Simulation summary

Crystal, Symmetry, System, Theory, Remark, Ionization potential [eV]
vanadium cadmium bromide V2CdBr6, -, "neutral point defect Va_{Br} (next to 3 V) in a sheet, supercell of 27 atoms", HSE06, not the ground state, 5.02
rhombohedral Tl2MnGeCl6, R-3, "(10-10) surface, 8.3 Å thick film", PBEsol, not the ground state, 5.62
rhombohedral cadmium mercury oxide CdHgO2, R-3m, "(11-20) surface, 5.2 Å thick film", TPSS, -, 5.23
tetragonal niobium vanadium oxide NbVO5, P4/nmm, "(100) surface, 10.2 Å thick film", r2SCAN, -, 7.65
Sr2MnO3F, P4/nmm, "(100) surface, 5.7 Å film", HSE12s, not the ground state, 3.82
gadolinium copper oxide GdCuO2, -, "(11-20) slab, ~7 Å thick, indexed on the ordered crystal's axes, outermost Gd replaced by Ga", r2SCAN, -, 5.44
Rb4KF5, I4/mmm, "(100) surface, 7.9 Å film", HISS+SOC, -, 7.59
rhombohedral potassium yttrium telluride KYTe2, R-3m, "(10-10) surface, 5.1 Å thick film", PBEsol, -, 3.95
monoclinic iron niobium oxide Fe2Nb2O7, C2/m, "(010) surface, 4.0 Å thick film", PBEsol, -, 5.16
trigonal TeP2O6F2, P-3, "2D sheet, layer count 1", PBEsol+D3(BJ), -, 7.36
CsHS2O7, P-1, "(010) surface, 7.6 Å film", PBEsol, -, 7.89
monoclinic SnGeS2Se2, P2_1/m, "2D sheet, 4-layer", r2SCAN, -, 6.11